Within a collision-limit estimate on ωB97M(2)//PBE0-D3(BJ), the gas-phase reaction SiH3(SH) → SiH3 + SH (remark: not checked against measurements) is found to have a log10 k_∞ (s⁻¹), upper bound, 200 °C of -23.5, a log10 k_∞ (s⁻¹), upper bound, 300 °C of -16.4 and a log10 k_∞ (s⁻¹), upper bound, 400 °C of -11.4. An O atom (bonded to 1 In, 1 Ga and 2 Zn; 2.70 Å from the defect) at interstitial H (charge -1; as H on metal; nearest metals Zn at 1.6 Å, In at 2.1 Å, Zn at 2.1 Å, Ga at 3.0 Å and In at 3.2 Å) in a-InGaZnO4 at a low density of 4.75 g/cm³ was studied in HSE06 on r2SCAN geometries (remark: such values missed their lab check; a learned potential made the glass; usually not the lowest form at this charge), where its C_Q(¹⁷O) equals 3.07 MHz. Within transition-state theory on r2SCAN+rVV10, the reaction [C4H9O3P]H* + MoF6 → [C4H9O3P]MoF5* + HF at a full inhibitor layer of butylphosphonic acid (bound by BuPO3H2 + OH* → PC4H10O3* + H2O; 5.4 per nm²), less one molecule per cell, on amorphous Al2O3 with 7.2 OH per nm² (1.11 nm² cell, gas at 10 Pa) (remark: not checked against measurements; from a constrained structure, not a true saddle; one patch of a glass that a learned potential made; the reference layer relaxed to a lower form; the slab has a lower form; with estimated vibrations) is found to have a log10 of net reaction events per site per second at 250 °C, disregarding competing reactions of 0.8, a log10 of net reaction events per site per second at 400 °C, disregarding competing reactions of 0.2 and a log10 of net reaction events per site per second at 550 °C, disregarding competing reactions of -0.1. Indium on the tin site (In_Sn) in rutile tin dioxide [P4_2/mnm] (ground-state configuration in each charge state) was studied in DFT-HSE06 (remark: not checked against measurements), where its lowest principal value of the force dipole tensor at defect charge q = -1, Fermi level at the top of the valence band (positive when it dilates the crystal) equals 4.0 eV, its elastic dipole tensor, middle principal component, q = -1, E_F at VBM, positive if the defect expands the lattice equals 7.1 eV and its maximum eigenvalue of the elastic dipole tensor P_ij for q = -1 and E_F = E_VBM (positive = expansive) equals 8.2 eV. Within DFT-HSE06, aluminum on the zirconium site (Al_Zr) in zircon-type ZrSiO4 (using elemental reference phases for the atomic chemical potentials) (remark: a hybrid suits this metal reservoir poorly; not checked against measurements) is found to have a formation energy ΔE_f with the Fermi level at the center of the bandgap of 4.45 eV, an energetically most favorable charge state, Fermi level halfway between VBM and CBM of -1 e, a defect formation energy at the valence band maximum (q = +1) of 5.62 eV and a defect formation energy at the valence band maximum (q = -1) of 7.67 eV. Within HSE06-D3//r2SCAN+rVV10, Al(NMe2)3 adsorbed on amorphous HfO2 with 6.7 OH per nm² (coverage 0.84 per nm², intact) (remark: not checked against measurements; one small patch, and a learned potential made the glass; counts from the monomer, though the vapour can be largely dimers; at best metastable, as a reacted form is lower in r2SCAN+rVV10) is found to have a ΔE_ads (negative means binding) of -2.57 eV. The reaction Si-H* + SiMe3(OEt) → Si-SiMe3* + EtOH (ligand exchange on a hydrogen-ended surface) on 2×1-reconstructed Si(100) with each dimer atom terminated by one H (cell cross-section 1.18 nm² parallel to the surface) was studied in rev-vdW-DF2//r2SCAN+rVV10 (remark: not checked against measurements), where its adsorption energy before reaction, E(adsorbed) − E(separated) equals -0.40 eV, its energy of the separated products relative to the separated reactants equals 0.59 eV, its pre-desorption reaction energy, from separated reactants to adsorbed products equals 0.28 eV and its desorption energy of the gas-phase product equals 0.31 eV. Within r2SCAN+rVV10//rev-vdW-DF2, MoO(NH2)* → MoO* + NH2* on the Mo/N-terminated β-Mo2N(001) surface (remark: this method puts whole depositions too far uphill) is found to have an energy change of the surface reaction, each species adsorbed on its own of 1.29 eV. The reaction C2H3O2* + H2O → AcOH + OH* at a full inhibitor layer of acetic acid (bound by AcOH + OH* → C2H3O2* + H2O; 4.5 per nm²) on hydroxylated monoclinic ZrO2 (-111) surface with a bridging OH density of 4.5 nm⁻² (supercell area 1.33 nm², p_gas = 10 Pa) was studied in transition-state theory on ωB97M-V//r2SCAN+rVV10 (remark: r2SCAN+rVV10 missed its lab check on layers' densities and losses; a higher saddle may lie on the way; the loss may only thin the layer; the saddle may be that of another motion), where its log10 of net reaction events per site per second at 150 °C, disregarding competing reactions equals -9.4, its log10 of net reaction events per site per second at 250 °C, disregarding competing reactions equals -4.9, its log10 of net reaction events per site per second at 350 °C, disregarding competing reactions equals -3.0 and its log10 of net reaction events per site per second at 450 °C, disregarding competing reactions equals -1.8. Within LAK on r2SCAN geometries, an O atom (bonded to 1 In, 1 Ga and 1 Zn; 2.86 Å from the defect) at an O vacancy (charge 0; the missing O was bonded to 3 Ga; nearest metals Ga at 1.4 Å, Ga at 1.6 Å, Ga at 2.1 Å, Ga at 2.8 Å and Ga at 3.4 Å) in In-Ga-Zn oxide (amorphous, 1:4:1 metal atomic ratio) (remark: such values missed their lab check; a learned potential made the glass) is found to have a C_Q(¹⁷O) of 3.80 MHz. Ga2Se3 (monolayer, structure type α-In2Se3) (biaxial strain: +1%, starting geometry for relaxation: polar, metal coordination: 4 (bottom), 6 (top)) was studied in PBEsol with spin-orbit coupling (remark: not checked against measurements), where its valence band edge position E_V relative to E_vac above the slab (at 0.33 of the path from Γ to M) equals -6.079 eV and its conduction band minimum at Γ relative to the top vacuum level equals -5.138 eV. Within DFT-HSE06, Ge on Ga's site next to a vacancy of Ga in wurtzite GaN [P63mc] (charge 0, spin 1, about C1 symmetry, nucleus: Ga with 4 N at 1.92 to 1.95 Å, 1.93 Å from the atom with the most spin) (remark: the isotropic part lacks core polarization) is found to have a smallest-magnitude principal value of the ⁶⁹Ga hyperfine tensor of -45.1 MHz, an intermediate-magnitude principal value of the ⁶⁹Ga hyperfine tensor of -48.9 MHz and a principal value of A(⁶⁹Ga) with the greatest magnitude of -50.4 MHz. Within LAK on r2SCAN geometries, a Zn atom (with a share of the trapped electrons; neighbours O at 1.95, 1.98 and 2.11 Å; nearest metal Ga at 2.38 Å; 1.71 Å from the defect) at an O vacancy (charge 0; the missing O was bonded to 2 In, 1 Ga and 1 Zn; nearest metals Ga at 1.7 Å, Zn at 1.7 Å, In at 2.5 Å, In at 3.0 Å and Ga at 3.5 Å) in In-Ga-Zn oxide (amorphous, 5:1:3 metal atomic ratio) (remark: such values missed their lab check; a learned potential made the glass) is found to have a zinc-67 quadrupolar coupling C_Q of 20.4 MHz and an electric field gradient asymmetry parameter of 0.43. the gas-phase dissociative ionization e⁻ + HfCpBr3 → HfCpBr2 + Br⁺ + 2 e⁻ was studied in r2SCAN-D4//ωB97X-D3(BJ) (remark: not checked against measurements), where its thermochemical threshold E_th(0 K) equals 16.16 eV. Within PBE0-D3(BJ)//ωB97X-D3(BJ), the gas-phase dissociative ionization e⁻ + RhCp(CO)(SMe2) → RhCp(SMe2)⁺ + CO + 2 e⁻ (remark: not checked against measurements) is found to have a thermochemical threshold E_th(0 K) of 8.20 eV. Within DFT-r2SCAN, Cl on Cu's site at the intrinsic stacking fault on (111) in Cu [Fm-3m] is found to have a Bader charge of Cl at the site nearest the fault plane of -0.60 e, a shortest interatomic distance from Cl at the site adjacent to the fault plane (closest site) of 2.564 Å, a QTAIM charge of Cl at a site remote from the fault of -0.61 e, a Cl nearest-neighbour distance far from the fault plane of 2.598 Å and a relaxation volume far from the fault of 8.6 Å^3. Within transition-state theory on r2SCAN+rVV10 (no better than guessing on published processes), the initial uptake of tricarbonyl(trimethylenemethane)ruthenium after the inhibitor pentanenitrile (100 Pa; a full layer wherever it stays) on clean Ru(0001) surface versus an a-SiO2 surface with 4.1 OH groups per nm² (precursor gas at 10 Pa) (remark: this method missed its lab check on sticking probabilities; first steps on ideal surfaces, not a film's selectivity; one patch of a glass that a learned potential made; the limits are for a further step that takes 1 s or no time; the reference surface relaxed to a lower form; the slab has a lower form; this approach missed its lab check on selectivity; uptake on Ru(0001) is rough) is found to have a lower limit of log10 of the uptake-rate ratio Ru(0001)/SiO2 at 250 °C of -0.8, a lower limit of log10 of the uptake-rate ratio Ru(0001)/SiO2 at 350 °C of -0.8, an upper limit of log10(R_Ru(0001)/R_SiO2) for uptake at 250 °C of 2.6 and an upper limit of log10(R_Ru(0001)/R_SiO2) for uptake at 350 °C of 4.4. polar orthorhombic (Pca21) ZrO2 with Fe on 18.8% of the cation sites and compensating vacancies on 4.69% of the O sites (stress-free, one quasi-random Zr26Fe6O61 cell, uniform polarization reversal with oxygen crossing the cation planes, through Pbcm) was studied in DFT-PBEsol (remark: not checked against measurements), where its ΔE_sw (switching barrier) equals 115.5 meV per formula unit, its energy offset of the reversed-polarization state from the starting state, without dopant migration equals 19.9 meV per formula unit and its spontaneous polarisation along c, taken as half the switched charge equals 74.7 μC/cm2. Within r2SCAN with HSE06 band edges, phosphorus at an interstitial site (P_i) in Al7BN8 [Cm] (ordered alloy, under the most favorable growth conditions for the defect, Δμ_P = 0 eV relative to the elemental phase) (remark: a lower state may be missing; not checked against measurements) is found to have a defect formation energy at the valence band maximum (q = +2) of -0.55 eV, a defect formation energy at the valence band maximum (q = +1) of 1.76 eV, a defect formation energy at the valence band maximum (q = 0) of 4.77 eV, a defect formation energy at the valence band maximum (q = -1) of 8.09 eV, a defect formation energy at the valence band maximum (q = -2) of 12.53 eV and a defect formation energy at the valence band maximum (q = -3) of 16.50 eV. Within PBE0-D3(BJ)//ωB97X-D3(BJ), the gas-phase dissociation InH3(NMe3) → InH3 + NMe3 (remark: not checked against measurements) is found to have a BDE at 0 K of 0.89 eV. Within DD-PBE0 on r2SCAN geometries, an extra Ru atom in amorphous SiO2 with one OH group to six Si (charge +1, mean over cells) (remark: not checked against measurements; the glass is a bond-switching model; an electronic state is unsure) is found to have a diffusion barrier for 10 Å of travel starting at the global-minimum site of 1.20 eV. Within harmonic transition-state theory on r2SCAN+rVV10//rev-vdW-DF2, dissociation of adsorbed CH3CH(CH3)CH3 into adsorbed CH3CH(CH2)CH3 and an adsorbed H atom on Al-terminated γ-TiAl(110) (remark: the same calculation in rev-vdW-DF2 missed its lab check on barriers; a lower minimum than the products' lies just after the saddle; the slab's lower magnetic state isn't used) is found to have a base-10 logarithm of the per-site reverse rate constant in s⁻¹ at 300 °C and unit coverages of 1.6. Within r2SCAN-D4//ωB97X-D3(BJ), the gas-phase abstraction Rh(C2H4)2(acac) + H → Rh(CH3C(O)CHC(CH2)O)(C2H4)2 + H2 (acac: acetylacetonate) (remark: the same calculation in ωB97M-V missed its lab check on transition metals' reaction enthalpies) is found to have a Δ_rH(298 K) of -57.3 kJ/mol. Within PBE0-D3(BJ)/SMD//B3LYP-D4, the H3O⁺-assisted cleavage of the Si–N bond of Si(NHSiH3)(NH2)2-NHSiH3 (a Si3N4 model cluster) by HF in water (associative mechanism, 3 additional explicit waters, preformed etchant complex at 1 mol/L) (remark: this method missed its lab check; probably overstates the barrier, as another protonated group would leave first; ωB97M-V's Si-N barriers are far below those from measured etch rates) is found to have an overall free-energy barrier ΔG‡ (25 °C, largest climb from the reactants or any earlier minimum) of 50.7 kJ/mol and a log10 of the per-bond transition state theory rate in s⁻¹ at 25 °C with 1 M preformed etchant complex of 3.9. Within r2SCAN on an unrelaxed geometry taken from a crystal, gaseous Cu(C14H28N3OS)2 (C14H28N3OS has SMILES CC(C)N(C(=O)N=C([S-])N(C(C)C)C(C)C)C(C)C) (from the crystal with space group P-1, 1 formula unit per primitive cell) is found to have an energy of the S = 3/2 state relative to the S = 1/2 state of 353 kJ/mol. Within HSE06-D3//r2SCAN+rVV10, α-quartz SiO2(0001) (9.7 geminal silanols per nm²) with adsorbed NbCl5 (molecular adsorption, coverage 0.70 nm⁻²) (remark: the same calculation in r2SCAN+rVV10 missed its lab check) is found to have a ΔE_ads (negative means binding) of -0.94 eV. Within optB88-vdW//rev-vdW-DF2, the surface reaction CH3OH_ads → CH3O_ads + H_ads on Al3Sc(111), Al/Sc termination (remark: not checked against measurements) is found to have an energy change of the surface reaction, each species adsorbed on its own of -1.36 eV. polar orthorhombic (Pca21) ZrO2 with La on 6.25% of the cation sites and Nb on 6.25% of the cation sites ((001) film at +2% biaxial strain, one quasi-random Zr28La2Nb2O64 cell) was studied in DFT-r2SCAN (remark: not checked against measurements), where its orientationally averaged static dielectric constant, clamped cell equals 33.3, its static relative permittivity ε_r along the film normal at constant strain equals 38.0, its orientationally averaged ε_∞ equals 5.03, its static dielectric tensor component ε_11 at fixed strain, with 1 along the long axis a equals 23.0, its constant-strain static dielectric constant, b-axis component equals 38.9 and its ε_cc(0) at fixed strain, c being the polar axis equals 38.0. One impact of a neutral 50 eV Ar atom on pristine W(110) (normally incident, aimed 0.87 Å from a top-layer W atom and 0.84 Å from one 2.1 Å deep, substrate temperature 0 K, depths relative to the highest substrate atom, negative above it) was studied in r2SCAN molecular dynamics (remark: one trajectory, not a mean), where its kinetic energy (KE) of the substrate atoms at a simulation time of 115.3 fs equals 7.96 eV and its kinetic energy (KE) of the substrate atoms at a simulation time of 367.3 fs equals 5.41 eV. Within DFT-HSE06, an N vacancy near the interface of a SiO2 layer on top of Si3N4 (interface 1, depth 1.8 Å into a-Si3N4, 3 silicon neighbors) (remark: one site in one model; the defect moves or rebonds away from this site; this method missed its lab check; includes rebonding) is found to have a mass-weighted atomic displacement on charge capture or emission, ΔQ (+1/-1) of 16.7 amu^½ Å. An In atom (neighbours O at 2.09, 2.11, 2.12, 2.15 and 2.17 Å; nearest metal Zn at 3.07 Å; 3.59 Å from the defect) at interstitial H (charge +1; as a hydroxyl; nearest metals Zn at 2.3 Å, In at 2.6 Å, In at 2.6 Å, Zn at 2.6 Å and In at 3.0 Å) in In-Ga-Zn oxide (amorphous, 4:2:3 metal atomic ratio) was studied in LAK ΔSCF on r2SCAN geometries (remark: not checked against measurements; a learned potential made the glass; the structure isn't a minimum in HSE06; includes a lasting rearrangement of the glass; without the cell's charged background, about 0.2 eV higher per unit of positive charge), where its In 3d core-level binding energy shift relative to the In average in the defect-free film equals -0.15 eV. Within r2SCAN+rVV10, polar orthorhombic (Pca21) Hf0.5Zr0.5O2 with Sb on 18.8% of the cation sites and compensating vacancies on 4.69% of the O sites (stress-free, one quasi-random Hf13Zr13Sb6O61 cell, uniform polarization reversal with oxygen crossing the cation planes, through Pbcm) is found to have a volume per cation at the transition state of 33.79 Å^3 and a calculated band gap E_g (at the transition state) of 2.03 eV.